Calculated properties

formula & system & theory & remark & log10 of the reaction probability per collision from the gas (300 °C, if the layer doesn't block it) \\
\hline
CH$_3$OH(ads) → CH$_3$O(ads) + H(ads) on Mo(110) at a PF$_3$ precoverage of 3.6 nm⁻² & supercell area of 1.12 nm² & harmonic transition-state theory on optB88-vdW//rev-vdW-DF2 & the same calculation in rev-vdW-DF2 missed its lab check on clean surfaces' barriers; any barrier to entering the layer is left out & 0.0 \\
reaction Rh(C2H4)2(acac)* → Rh(CH3C(O)CHC(CH2)O)(C2H4)2* + H* on Rh(111) precovered with 10.2 O per nm² & 1.57 nm² cell, acac: acetylacetonate & harmonic transition-state theory on rev-vdW-DF2 & this method missed its lab check on clean surfaces' barriers; any barrier to entering the layer is left out; may be too fast, as any rise to the separated fragments isn't counted & -3.4 \\